Crystal, Symmetry, Case, Functional, Remark, Result, observed
FeNi2, "Pnma, No. 62", -, r²SCAN, -, D(E) averaged from about 0.4 eV below to about 0.4 eV above EF 0.718 states/eV per atom; spin polarization ratio near the Fermi energy -63.62 %; largest local spin magnetic moment μ_spin 2.996 μ_B, -
In2Al4PSb5, Cm, -1.2% biaxial strain in the (001) plane, r²SCAN, -, strain energy 3.288 meV per atom; mean biaxial stress (tension positive) -1.497 GPa, -
2H delafossite cuprous aluminate, -, +0.8% [11-20] uniaxial strain, vdW-DF-C09, -, strain energy 0.564 meV per atom; uniaxial normal stress (compression negative) 2.183 GPa, -
Ta2Co3Ir, R-3m, -, GGA-PBEsol, -, calculated band gap 0.00 eV, -
diiron silicide (Fe2Si), "P-62m, No. 189", external pressure of 3 GPa, GGA-PBEsol, -, V/N 10.8 Å3/atom, -
Br6Hg3Se2Sn, "C2/m, No. 12", -, GLLB-SC, -, calculated band gap 2.66 eV, -
Cd7O3Te4, "R3m, No. 160", -, mBEEF, -, D(E) averaged from about 0.4 eV below to about 0.4 eV above EF 0.134 states/eV per atom, -
Cr8Nb3Zn, "P3m1, No. 156", -, HSE06, -, D(E) averaged from about 0.4 eV below to about 0.4 eV above EF 0.568 states/eV per atom, -
C2NbTa, "P2/m, No. 10", P2/m atomic arrangement, optB88-vdW, -, D(E) averaged from about 0.4 eV below to about 0.4 eV above EF 0.339 states/eV per atom, -
Pb3Si13, "R3m, No. 160", -1.5% [0001] uniaxial strain, GGA-PBEsol, -, V/N 22.9 Å3/atom, -
C16H6S6, "C2/c, No. 15", external pressure of 6 GPa, EV93, -, electron effective mass m* 2.31 m_0, -
MnSbS2Br, C2/m, -2% biaxial strain in the (001) plane, LDA, -, net spin moment 1.00 Bohr magnetons per atom, -
Zr4MoGa3, I4/mcm, at 16 GPa, HSE06, -, calculated band gap 0.00 eV, -
C2HfZr, "P-6m2, No. 187", -, revTPSS, doubtful: it includes the strain energy of another functional's geometry, E − E(P63/mmc ordering) 5.926 meV per atom, -
CsNbCl6, F-43m, -, PET-OMat-S (machine-learned potential), -, Hill shear modulus 1.16 GPa; aggregate Young's modulus Y (VRH) 3.21 GPa; c11 5.33 GPa; c12 3.98 GPa; c44 1.69 GPa; polycrystalline Poisson's ratio ν (Hill average) 0.379, -
B2 lead(II) sulfide, -, external pressure of 3 GPa, GGA-PBEsol, -, calculated band gap 0.00 eV, PbS (phase not stated) at ambient pressure: band gap = 0.41 eV (bulk crystal)